1. CsAg2Br3 [Immm]: HSE06 lowest Γ-point phonon frequency excluding acoustic modes (imaginary reported as negative) 24.42 cm-1